| Formula | Symmetry | System | Functional | Remark | Result |
|---|---|---|---|---|---|
| hexagonal IrRu3Y2 | P6_3/mmc | (0001) surface plane, terminated by half a layer of Ir over Y | r2SCAN | - | displacement of surface iridium atoms away from the middle of the slab -0.24 Å |
| M-LiO8Ta3 | - | tantalum-on-lithium antisite defect | HSE06 | - | emission linewidth at 300 K for hole capture by the +3 charge state 0.71 eV |
| monoclinic Fe5O8 | C2/m | (100) surface plane, terminated by Fe over 2 O, from the bulk band edges | r2SCAN | - | electron affinity (EA) 4.25 eV |
| alpha-quartz silicon dioxide | P3_221 | aluminum replacing silicon next to magnesium replacing silicon | PBE0 | Al_Si–Mg_Si(-3) may not be converged | charge-state transition level (2-/3-) referenced to the VBM 5.32 eV |
| zinc-blende GaAs | F-43m | B on Ga's site next to interstitial H | HSE06 | - | net spin moment at charge +1 0 μ_B; net spin moment at charge 0 1 μ_B; net spin moment at charge -1 0 μ_B |
| cubic GaSe8Ta4 | F-43m | - | r2SCAN | - | dNN(Ga–Se) 2.44 Å; dNN(Ta–Se) 2.53 Å |
| NaCl-type strontia | - | vacancy on the strontium sublattice | r2SCAN with HSE06 band edges | - | number of unpaired electrons (q = -1) 1; number of unpaired electrons (q = -2) 0.00 |
| triclinic ITe4V | P-1 | - | HSE06 | - | calculated electronic band gap of a single layer 0.86 eV |
| monoclinic AsS2 | P2_1 | (21-2) surface plane, terminated by S (out of AsS2) over S, half a layer of As4S6, S and As2S2, from the bulk band edges | HSE06 | - | ionization energy 6.04 eV |
| BaCaMgAsP | Cmc21 | C on As's site, in the growth that favours it most | r2SCAN+rVV10 with HSE06 band edges | - | midgap formation energy 2.41 eV |
| tetragonal BeCd3Te4 | I-42m | indium replacing cadmium, site 4d at 0 0.5 0.25, in the growth that favours it most | r2SCAN+rVV10 with HSE06 band edges | - | E_f(q = +1, EF = E_VBM) -0.77 eV; E_f(q = -1, EF = E_VBM) 2.84 eV; E_f(q = -2, EF = E_VBM) 5.62 eV; E_f(q = -3, EF = E_VBM) 7.88 eV |
| orthorhombic Ag3S2Se2V | Cmm2 | (110) surface plane, terminated by half a layer of Ag over Se, from the bulk band edges | r2SCAN+rVV10 | - | electron affinity (EA) 3.55 eV |
| orthorhombic CeClTe | Pnma | (001) surface plane, terminated by Cl over Ce | r2SCAN+rVV10 | - | displacement of surface chlorine atoms away from the middle of the slab -0.13 Å |
| ZnxSn1−xS (x = 0.622) | F-43m | random solid solution | HSE06 | The cell didn't keep the structure that is given, since its atoms moved up to 2.1 Å from their sites, the atoms of one kind of site moved 0.29 Å together and it was strained by 4%, so its values are those of a distorted form | calculated band gap Eg 1.88 eV |
| Ag2HgSnSe4 | Pmn21 | interstitial H, in the growth that favours it most | r2SCAN+rVV10 with HSE06 band edges | - | E_f(q = +1, EF = E_VBM) 0.75 eV; E_f(q = 0, EF = E_VBM) 1.17 eV; E_f(q = -1, EF = E_VBM) 2.14 eV |
| hexagonal AlCMn2 | P6_3/mmc | (10-10) surface plane, terminated by Al (out of Mn2Al) over 2 Mn (out of Mn2Al) and 2 C | r2SCAN | - | workfunction 4.44 eV |
| rhombohedral CuS3Sb | R-3 | (01-12) surface plane, terminated by S over Sb | r2SCAN+rVV10 | - | displacement of surface sulfur atoms away from the middle of the slab -0.16 Å |
| w-aluminum nitride | - | germanium replacing aluminum next to zinc replacing aluminum | r2SCAN | - | charge-state transition level (+/0) referenced to the VBM 0.06 eV; charge-state transition level (0/2-) referenced to the VBM 4.59 eV |
| rock-salt tantalum monocarbide | Fm-3m | As as a dilute alloying solute | r2SCAN | it replaces C; with a chemical potential of -0.36 eV for the replaced atom | enthalpy of dissolution of the solute from its elemental form 3.37 eV |
| In2AsP | I-42d | neutral In vacancy, In-rich | r2SCAN+rVV10 | ends as As on In's site beside a vacancy of As | defect formation energy 3.71 eV |
| Mg3Nb2O8 | Cmce | Co on Mg's site, site 8e at 0.25 0.13 0.25 | r2SCAN with HSE06 band edges | - | zero-phonon line for hole capture in charge state -1 4.71 eV; Franck–Condon relaxation energy on hole trapping by the -1 charge state 0.50 eV; average phonon energy for hole capture in charge state -1 84 meV; lower bound to the Huang-Rhys S factor for hole capture at a centre in charge state -1 5.9; classical barrier for nonradiative hole capture in charge state -1 8.92 eV; peak emission energy Eem for hole capture at charge -1 (if radiative) 4.21 eV |
| monoclinic hafnia | - | sulfur replacing oxygen next to tungsten replacing hafnium | HSE06 | a level of S_O–W_Hf may be missing | association energy (S_O[2+] + W_Hf[2+] → (S_O-W_Hf)[4+], positive = bound) -0.67 eV; association energy (S_O[0] + W_Hf[2+] → (S_O-W_Hf)[2+], positive = bound) 0.39 eV; association energy (S_O[0] + W_Hf[+] → (S_O-W_Hf)[+], positive = bound) 0.43 eV; association energy (S_O[0] + W_Hf[0] → (S_O-W_Hf)[0], positive = bound) 0.65 eV; association energy (S_O[0] + W_Hf[-] → (S_O-W_Hf)[-], positive = bound) 1.08 eV |
| 4H-SiC | P63mc | C on Si's site next to Cl on C's site | HSE06 | C_Si–Cl_C(-1) can rearrange into a lower defect; C_Si–Cl_C can rearrange into a lower defect; shallow levels aren't counted | lowest stable charge state -1 e |
| cubic Laves phase Pd2Sr | - | (111) surface plane, terminated by half a layer of Pd over Sr | r2SCAN | - | workfunction 2.48 eV |